Task: estimate the transition-state theory on optB88-vdW//r2SCAN+rVV10 (no better than guessing on published processes) result for the initial uptake of HfCl4 after the inhibitor aniline (100 Pa; a layer with a one-molecule gap in each cell wherever it stays) on OH-terminated Cu2O(100) (5.6 bridging groups per nm², a model for native Cu oxide) relative to OH-terminated amorphous SiO2 (4.1 groups per nm²) (precursor at 10 Pa) (remark: r2SCAN+rVV10 missed its lab check on sticking probabilities; first steps on ideal surfaces, not a film's selectivity; one patch of a glass that a learned potential made; the slab has a lower form; this approach missed its lab check on selectivity; uptake on oxidised Cu may be too low).
Answer: lg of the uptake rate on surface-oxidised Cu relative to that on SiO2, at 150 °C 0.0, lg of the uptake rate on surface-oxidised Cu relative to that on SiO2, at 250 °C -0.1 and lg of the uptake rate on surface-oxidised Cu relative to that on SiO2, at 350 °C -0.2